First-principles data

When orthorhombic TiIrO4 [Cmmm] (shear strain of +5.4% between the [010] and [100] directions) is calculated with MACE-MPA-0 (machine-learned potential), the strain energy is 2.912 meV per atom and the shear stress is 1.534 GPa.